A Nb-on-Ga substitution in wurtzite gallium nitride (P6_3mc) (charge +1, spin 1/2, about C1 symmetry, nucleus: Ga with 4 N at 1.93 to 1.97 Å, 3.18 Å from the atom with the most spin) was studied in r²SCAN on HSE06 geometries, where its quadrupole coupling eQVzz/h of ⁶⁹Ga equals 13.2 MHz and its net spin on the atom (in its Voronoi cell) equals 0.010 electrons.